[HSE06+rVV10 on r2SCAN+rVV10 geometries] one V atom on a free-standing 1H-MoSe₂ monolayer with a top-bottom Se vacancy pair at the closest possible separation, where it lands, in a periodic sheet of 79 atoms: highest filled level relative to the vacuum (on the atom's side) = -5.51 eV, lowest empty level relative to the vacuum (on the atom's side) = -3.98 eV
[HSE06+rVV10 on r2SCAN+rVV10 geometries] single Sn atom on freestanding pristine monolayer 1T-PtS₂, where it lands, in a periodic sheet of 48 atoms (remark: the spin state depends on the k-mesh): highest filled level relative to the vacuum (on the atom's side) = -5.09 eV, lowest empty level relative to the vacuum (on the atom's side) = -4.24 eV